Calculated properties

At the r2SCAN+D3(BJ) level, Cl₄KOOs in C2/m (remark: doubtful: the k-mesh, or the interpolation on it, may be too coarse) shows a max. atomic spin moment m_s of 0.665 μ_B.

At the mTASK level, GdHO in R3̄m (+3% biaxial strain in the (0001) plane, other dimensions held) shows a max. atomic spin moment m_s of 6.780 μ_B.

At the HSEsol level, F₆K₂Ru in P3̄m1 shows a max. atomic spin moment m_s of 1.645 μ_B.

According to mBJ, Ca₂N₂Ni in I4/mmm (+1.2% shear strain between [001] and [110]) has a max. atomic spin moment m_s of 1.213 μ_B.